formula & space group & system & experiment & functional & result \\
\hline
cubic Ni$_2$GeO$_4$ & #227 & - & bulk modulus 203 GPa & r2SCAN+U & compression modulus 208 GPa \\
V3O4 & I41md & - & - & r2SCAN+U & theoretical density 4.77 g/cm3; E$_{hull}$ (compound itself excluded from the hull) -2 meV/atom \\
monoclinic MoNi$_2$ZnP$_3$ & #6 & - & - & r2SCAN+rVV10 & theoretical density 6.58 g/cm3; E$_{hull}$ (compound itself excluded from the hull) 80 meV/atom; atomisation energy per atom 4.47 eV atom⁻¹; DOS at the Fermi level 0.30 per eV per atom \\
tetragonal NaTh$_2$AgSb$_2$O$_2$(102) surface & #115 & - & - & r2SCAN & specific surface energy 0.81 J/m^2 \\
Y2PtO5 & C2/m & - & - & r2SCAN & enthalpy of formation -2.63 eV atom⁻¹ \\
tetragonal TiCrMnC & #129 & - & - & r2SCAN & theoretical density 5.76 g/cm3; E$_{hull}$ (compound itself excluded from the hull) 25 meV/atom; atomisation energy per atom 5.22 eV atom⁻¹; DOS at the Fermi level 0.52 per eV per atom \\
YAg2ScO4 & Pbcm & - & - & r2SCAN & mean atomic volume 15.1 Å3/atom \\
orthorhombic Co$_2$Rh(110) surface & #62 & - & - & PBEsol & electron work function 4.76 eV \\
SrCa2MnAsF5 & P63mc & - & - & r2SCAN+U & compression modulus 68 GPa \\
antiperovskite Ca$_3$SnO & - & - & - & r2SCAN & net magnetization 0.00 μB per atom \\
monoclinic CuZr$_2$O$_5$ & #4 & - & - & r2SCAN & mean atomic volume 11.5 Å3/atom \\
NbNiAs2 & Pnma & no spin & - & r2SCAN+rVV10 & enthalpy of formation -0.57 eV atom⁻¹ \\